PET-OMat-S+D3(BJ) (machine-learned potential) gives Cs4BeBi2 (space group R-3m) a shear modulus (VRH average) of 5.16 GPa, an E_VRH of 13.20 GPa, an elastic stiffness constant C11 of 17.15 GPa, an elastic stiffness constant C12 of 6.67 GPa, an elastic stiffness constant C13 of 3.82 GPa and an elastic stiffness constant C33 of 27.55 GPa. MACE-MPA-0 (machine-learned potential) gives Ag2HgCl2Br2 (space group C2) a shear modulus (VRH average) of 3.62 GPa, an E_VRH of 9.51 GPa, an isotropic Poisson ratio (VRH) of 0.313, a polycrystalline longitudinal elastic wave velocity vl of 1.694 km/s, a polycrystalline transverse sound velocity of 0.884 km/s and a Debye temperature from elastic constants of 91.69 K. MACE-MPA-0 (machine-learned potential) predicts that silver aluminum telluride (space group P4_2/m) has a shear modulus (VRH average) of 4.67 GPa, an E_VRH of 12.10 GPa, an elastic stiffness constant C11 of 19.44 GPa, an elastic stiffness constant C12 of 5.04 GPa, an elastic stiffness constant C13 of 3.56 GPa and an elastic stiffness constant C33 of 26.23 GPa. SevenNet-l3i5 (machine-learned potential) gives Ba2Bi2O2Se3 (space group C2/m) a shear modulus (VRH average) of 15.84 GPa, an E_VRH of 40.13 GPa, a Γ-point frequency of the computational cell's topmost phonon branch of 513.8 cm^-1, an isotropic Poisson ratio (VRH) of 0.267, a polycrystalline longitudinal elastic wave velocity vl of 2.778 km/s and a polycrystalline transverse sound velocity of 1.567 km/s. MACE-MPA-0 (machine-learned potential) gives Ta6AlSi (space group Pm-3) a shear modulus (VRH average) of 98.95 GPa, an E_VRH of 255.9 GPa, an elastic stiffness constant C11 of 361.2 GPa, an elastic stiffness constant C12 of 128.4 GPa, an elastic stiffness constant C44 of 88.77 GPa and an isotropic Poisson ratio (VRH) of 0.293. PET-OMat-S (machine-learned potential) gives Rb4SeTe (space group R-3m) a shear modulus (VRH average) of 5.87 GPa, an E_VRH of 15.28 GPa, an elastic stiffness constant C11 of 20.08 GPa, an elastic stiffness constant C12 of 8.91 GPa, an elastic stiffness constant C13 of 9.44 GPa and an elastic stiffness constant C33 of 19.96 GPa. optB88-vdW gives LuCuO2 (space group P63/mmc) a shear modulus (VRH average) of 32.06 GPa, an E_VRH of 88.41 GPa, an elastic stiffness constant C11 of 183.6 GPa, an elastic stiffness constant C12 of 61.36 GPa and an elastic stiffness constant C13 of 87.91 GPa. PET-MAD-S 1.6 (machine-learned potential) predicts that Ca2LaInN (space group P4/mmm) has a shear modulus (VRH average) of 38.77 GPa, an E_VRH of 95.67 GPa, an elastic stiffness constant C11 of 95.18 GPa, an elastic stiffness constant C12 of 35.77 GPa, an elastic stiffness constant C13 of 39.02 GPa and an elastic stiffness constant C33 of 126.2 GPa. PET-OMAD-S (machine-learned potential) gives ScHf2Rh3 (space group P4/mmm) (remark: doubtful: it relaxed to a cell whose proportions differ from the given one's by over 8%) a shear modulus (VRH average) of 28.68 GPa, an E_VRH of 81.13 GPa, an elastic stiffness constant C11 of 171.6 GPa, an elastic stiffness constant C12 of 152.8 GPa, an elastic stiffness constant C13 of 151.7 GPa and an elastic stiffness constant C33 of 166.5 GPa. PET-OMat-S (machine-learned potential) predicts that WIrCu (space group P4/nmm) has a shear modulus (VRH average) of 87.50 GPa, an E_VRH of 232.2 GPa, an elastic stiffness constant C11 of 389.6 GPa, an elastic stiffness constant C12 of 117.9 GPa, an elastic stiffness constant C13 of 185.9 GPa and an elastic stiffness constant C33 of 263.7 GPa. GGA-PBEsol gives Be4SO7 (space group F-43m) a shear modulus (VRH average) of 134.4 GPa, an E_VRH of 330.5 GPa, an elastic stiffness constant C11 of 307.8 GPa, an elastic stiffness constant C12 of 151.8 GPa, an elastic stiffness constant C44 of 193.4 GPa and an isotropic Poisson ratio (VRH) of 0.230. Stillinger-Weber (force field) predicts that Cd5HgS4Te2 (space group P3m1) has a shear modulus (VRH average) of 27.56 GPa, an E_VRH of 70.64 GPa, an elastic stiffness constant C11 of 89.53 GPa, an elastic stiffness constant C12 of 35.66 GPa, an elastic stiffness constant C13 of 33.67 GPa and an elastic stiffness constant C33 of 100.4 GPa. PET-OMat-S (machine-learned potential) gives Sc3Co6Cd2In (space group C2/m) a shear modulus (VRH average) of 51.66 GPa, an E_VRH of 135.2 GPa, a Γ-point frequency of the computational cell's topmost phonon branch of 252.2 cm^-1, an isotropic Poisson ratio (VRH) of 0.309, a polycrystalline longitudinal elastic wave velocity vl of 4.938 km/s and a polycrystalline transverse sound velocity of 2.596 km/s. PET-OMAD-S (machine-learned potential) gives LiZnSeCl (space group R3m) a shear modulus (VRH average) of 13.78 GPa, an E_VRH of 36.81 GPa, an elastic stiffness constant C11 of 75.07 GPa, an elastic stiffness constant C12 of 33.39 GPa, an elastic stiffness constant C13 of 20.47 GPa and an elastic stiffness constant C33 of 49.22 GPa. PET-OMat-S (machine-learned potential) predicts that LaNi4Zn2 (space group I4/mmm) has a shear modulus (VRH average) of 39.35 GPa, an E_VRH of 105.6 GPa, an elastic stiffness constant C11 of 171.7 GPa, an elastic stiffness constant C12 of 93.11 GPa, an elastic stiffness constant C13 of 76.24 GPa and an elastic stiffness constant C33 of 167.8 GPa. rVV10 gives Y2OS2 (space group Cmc2_1) a shear modulus (VRH average) of 43.02 GPa, an E_VRH of 111.7 GPa, an isotropic Poisson ratio (VRH) of 0.298, a polycrystalline longitudinal elastic wave velocity vl of 5.890 km/s and a polycrystalline transverse sound velocity of 3.161 km/s.